Simulation summary

[HSE06 on r2SCAN geometries] amorphous InGaZnO4 generated with a cooling rate of 270 K/ps, In atom (bonded to 5 O at 2.04 to 2.27 Å), quenched structure 8, no defects (remark: such values missed their lab check, which had only other elements; a learned potential made the glass): C_Q(¹¹⁵In) = -292 MHz
[LAK on r2SCAN geometries] amorphous In-Ga-Zn oxide (In:Ga:Zn = 2:1:1), In atom (neighbours O at 2.08, 2.11, 2.11, 2.14 and 2.34 Å; nearest metal In at 3.30 Å; 2.76 Å from the defect) at interstitial H (charge +1; as a hydroxyl; nearest metals Ga at 2.4 Å, In at 2.7 Å, In at 2.8 Å, Ga at 2.9 Å and Zn at 3.0 Å) (remark: such values missed their lab check, which had only other elements; a learned potential made the glass): C_Q(¹¹⁵In) = 203 MHz, quadrupolar asymmetry = 0.11
[HSE06 on r2SCAN geometries] a-In–Ga–Zn–O with cation ratio In:Ga:Zn = 2:1:2, In atom (bonded to 6 O; 3.65 Å from the defect) at interstitial H (charge -1; as a hydroxyl; nearest metals In at 2.6 Å, In at 2.6 Å, Zn at 2.7 Å, Zn at 2.8 Å and Zn at 3.0 Å) (remark: such values missed their lab check, which had only other elements; a learned potential made the glass; it may ionize in a larger cell; metals trap two of the electrons, and in HSE06 such forms are almost never as stable as charge +1; includes a lasting rearrangement of the glass; the sign means little, as η is near 1): C_Q(¹¹⁵In) = -190 MHz
[HSE06 on r2SCAN geometries] a-In–Ga–Zn–O with cation ratio In:Ga:Zn = 3:1:2, In atom (with a share of the trapped electrons; neighbours O at 2.11, 2.18 and 2.29 Å; nearest metal Zn at 2.67 Å; 4.36 Å from the defect) at interstitial H (charge -1; as a hydroxyl; nearest metals Ga at 2.3 Å, In at 2.7 Å, In at 2.7 Å, Zn at 3.1 Å and In at 3.2 Å) (remark: such values missed their lab check, which had only other elements; a learned potential made the glass; metals trap two of the electrons, and in HSE06 such forms are almost never as stable as charge +1; includes a lasting rearrangement of the glass): C_Q(¹¹⁵In) = -390 MHz, quadrupolar asymmetry = 0.73
[r²SCAN] amorphous In-Ga-Zn oxide (In:Ga:Zn = 4:2:3), In atom (bonded to 5 O at 2.05 to 2.23 Å), defect-free, quenched sample 4 (remark: such values missed their lab check, which had only other elements; a learned potential made the glass): C_Q(¹¹⁵In) = -277 MHz, quadrupolar asymmetry = 0.89